First-principles data

ferroelectric lithium metatantalate(11-20) surface, film thickness 5.2 Å by HSE → calculated direct gap E_g,dir 5.441 eV; vs observed: bulk LiTaO3 (R3c): smallest direct gap 4.9 eV (298 K)
WTa₃HfC₅ (Imm2, #44) by RPBE (remark: doubtful: it includes the strain energy of another functional's geometry) → formation energy per atom -0.54 eV atom⁻¹